DFT results

Within GFN1-xTB (tight binding), Al₂BGa₃P₆ (P3m1) is found to have a bulk modulus of 78 GPa. Within WC, the Zr-Ga-Al compound ZrGaAl₂ (I4/mmm) (at p = 20 GPa) is found to have a density of states within about 0.2 eV of the Fermi level of 0.294 states/eV per atom and a mean Fermi velocity of 6.708 10⁵ m/s. CdF₄N₄Zn (C2/m) was studied in HSE06+D3(BJ), where its volume equals 15.3 Å³/atom. the Hf-Zn-In compound Hf₂ZnIn (P4/mmm) was studied in PET-MAD-S 1.6 (machine-learned potential), where its bulk modulus equals 98 GPa. Within PET-OMat-S+D3(BJ) (machine-learned potential), CdP2 (Pna21) (-1% uniaxial strain along [010]) is found to have an energy relative to the unstrained cell of 0.376 meV/atom and a uniaxial stress, positive in tension of -0.525 GPa. ordered GaAs₀.₂Sb₀.₈ (Imm2) was studied in GGA-PBEsol, where its shear modulus (Hill average) equals 32.55 GPa, its Young's modulus (Hill average) equals 81.34 GPa, its Poisson's ratio (Hill average) equals 0.249, its Vickers hardness (empirical estimate) equals 4.915 GPa, its longitudinal speed of sound in a polycrystal equals 4.195 km/s and its transverse speed of sound in a polycrystal equals 2.424 km/s. Within HSE06, the Y-Ag-Ga compound Y₃Ag₂Ga (P4/mmm) is found to have a volume of 23.8 Å³/atom. As₃Co₄Ni₄P (I4mm) was studied in GGA-PBEsol, where its formation energy equals -0.36 eV/atom.